First-principles data

Within r2SCAN meta-GGA, Mg2C in Fm-3m is found to have a longitudinal wave velocity of the polycrystalline aggregate of 9.255 km/s, a transverse sound velocity vt of the polycrystalline aggregate of 5.921 km/s and a Debye temperature ΘD from the average sound velocity of 817.8 K.